Sc4InN5 (R-3m), +3% biaxial strain in the (0001) plane by LDA → electron effective mass 0.40 electron masses
monoclinic HfO2, +3% biaxial strain in the (001) plane, other dimensions held by PBEsol → electron effective mass 1.46 electron masses
ScTaCl8 (P2) by PBE+D3(BJ) → electron effective mass 2.76 electron masses
CaCd3Zn2S6 (P3m1) by r2SCAN → electron effective mass 0.20 electron masses
Ca4AsBiO (I4mm) by PBE → electron effective mass 0.25 electron masses
C (Fd-3m), -1% biaxial strain in the (001) plane by PBE → electron effective mass 0.40 electron masses; vs experiment: unstrained C (diamond, Fd-3m): electron mass = 0.386 m_e (single crystal, conductivity, time-resolved cyclotron resonance)
LiInO2 (R-3m) by LDA → electron effective mass 0.34 electron masses
zinc-blende CdS (F-43m), at 1 GPa by PBEsol → electron effective mass 0.11 electron masses; vs experiment: CdS (P63mc) at ambient pressure: electron mass = 0.2 m_e (0 K)
Ca6ZrO8 (Fm-3m) by PBE → electron effective mass 0.69 electron masses
KAg3Li4S4 (P-43m) by MS2 → electron effective mass 0.22 electron masses
LaScO3 (C2/m), at 12 GPa by LDA (remark: doubtful) → electron effective mass 1.27 electron masses
Sc3Y2Al3N8 (Cm), -2.4% biaxial strain in the (010) plane, other dimensions held by r2SCAN → electron effective mass 0.42 electron masses
Sr2TiSnO6 (P4/mmm) by PBE (remark: doubtful) → electron effective mass 0.68 electron masses
SnCO4 (I-4) by r2SCAN → electron effective mass 0.56 electron masses
SnSiO4 (F-43m), at 1.5 GPa by PBEsol → electron effective mass 0.49 electron masses
PbMg3S4 (R3m), at 4 GPa by PBE → electron effective mass 0.77 electron masses